Calculated properties

With MACE-MPA-0 (machine-learned potential), we obtain for tetragonal LuFeSi (P4/nmm, tetragonal) a polycrystalline shear modulus in the Voigt-Reuss-Hill approximation of 61.45 GPa, an aggregate Young's modulus Y (VRH) of 160.1 GPa, a C11 of 203.7 GPa, a C12 of 73.25 GPa, a C13 of 115.0 GPa and a C33 of 209.2 GPa. With vdW-DF2, we obtain for tetragonal AgBGeO₄ (I-4, tetragonal) a photon energy at which the absorption coefficient reaches 10 μm⁻¹ of 3.295 eV, a reflectance (589 nm) of 12.55 %, a refractive index at 589 nm of 2.096, an optical constant k at λ = 589 nm of 0.051, a refractive index at 193 nm of 1.892 and an optical constant k at λ = 193 nm of 0.563.